Compound; Symmetry; Case; Method; Wire-grid polarization extinction ratio (PER) at 260 nm [dB]; Optical transmittance of the wire grid at a wavelength of 260 nm [%]
Ba2LuBiO6; R-3; gap: HSE06, wavelength: 260, period: 100, width: 30, height: 150; Meep, on r²SCAN with the gap of HSE06; 12.2; 59